Task: estimate the r²SCAN+rVV10//rev-vdW-DF2 result for MoCl₄ on the CH₃-modified Mo₃Si(110) slab (silicon termination, initial CH₃ surface density 7.4 per nm²) (lateral cell area: 1.35 nm²) (remark: the same calculation in rev-vdW-DF2 missed its lab check on clean surfaces; the layer has a lower arrangement that the search missed).
Answer: adsorption energy, with more negative values meaning stronger binding -0.41 eV

Task: estimate the r2SCAN result for Hf₀.₅Zr₀.₅O₂:Ho (Pca2₁, 12.5% cation-site substitution, 3.12% of O sites vacant for charge balance) (relaxed lattice parameters and positions (zero stress), one Hf₁₄Zr₁₄Ho₄O₆₂ SQS, no configurational averaging) (remark: not checked against measurements).
Answer: Hill average of the bulk modulus, KH 202 GPa and shear modulus (Voigt–Reuss–Hill average) 89 GPa

Task: estimate the ωB97M-V/SMD//B3LYP-D4 result for the aqueous cleavage of the Si-F bond of Si(SiH3)3-F (a cluster model of silicon after a halogen's etch) by water (2 further explicit waters, in pure water, associative path) (remark: this method missed its lab check).
Answer: ΔG of the reactant complex vs. separated reactants (25 °C) 17.6 kJ/mol, relative Gibbs energy of TS1 (Si-O formation, 25 °C, separated reactants taken as zero) 71.9 kJ/mol, Gibbs energy change from the separated reactants to the first intermediate (adduct) at 25 °C 66.9 kJ/mol, Gibbs free energy change from the separated reactants to the second intermediate, an adduct, at 25 °C 78.9 kJ/mol, Gibbs free energy of the third transition state (Si–F cleavage with 2 H transfers) relative to the separated reactants at 25 °C 81.7 kJ/mol and relative free energy of the product complex (PC) at 25 °C, with the sum of the isolated reactants set to zero 32.9 kJ/mol

Task: estimate the harmonic transition-state theory on optB88-vdW//rev-vdW-DF2 result for the reaction Ni(tmeda)Cl2* → Ni(tmeda)Cl* + Cl* on Ni/Si-terminated NiSi(111) precovered with 5.2 CH3 per nm² (1.54 nm² cell, tmeda: tetramethylethylenediamine) (remark: the same calculation in rev-vdW-DF2 missed its lab check on clean surfaces' barriers; DFT didn't follow the whole path; may be too fast, as any rise to the separated fragments isn't counted).
Answer: log10(k1/s⁻¹), forward step, T = 200 °C 2.6, log10(k1/s⁻¹), forward step, T = 300 °C 4.4, log10(k1/s⁻¹), forward step, T = 400 °C 5.6 and log10 of the reactive uptake coefficient at 300 °C, excluding site blocking by the layer -6.2